Computed values

1. Ba2Ag4Cd5 (Fmmm): r2SCAN shear modulus 16 GPa, elastic modulus 43 GPa
2. FeIr7 (Fm-3m): r2SCAN shear modulus 212 GPa, elastic modulus 528 GPa
3. RaGe2O5 (Cmce): HSE06 with spin-orbit coupling where it matters, at 300 K n-type DOS effective mass md* at the HSE06 level 0.32 m₀
4. Ba3Sc2O6 (I4/mmm): an optimally tuned hybrid (PBE-based) optimally tuned αSR 24.2 %, position variance ⟨r²⟩ − ⟨r⟩² of the tuning Wannier function 1.57 Å²